At the TASK level, NaCaCoH6 (space group F-43m) shows a mean electron effective mass of 0.72 electron masses. At the TPSS level, monoclinic InAl₃Ga₂PAs₅ (space group Cm) shows a mean electron effective mass of 0.09 electron masses. According to LDA, rhombohedral Hf₃S₃Se₂Te (space group R3) has a mean electron effective mass of 0.51 electron masses. According to PBEsol, monoclinic NaSO₂Br (space group P2₁/m) (remark: doubtful) has a mean electron effective mass of 0.70 electron masses.